PbGe3 (Cmcm) was studied in PET-MAD-S 1.6 (machine-learned potential), where its B0 equals 51 GPa.
ZrCu4Al (F-43m) was studied in GGA-PBEsol, where its B0 equals 151 GPa.